With rMS-RPBEl, we obtain for Sc$_{2}$ZrN$_{3}$ (Immm) a theoretical band-gap energy of 0.00 eV.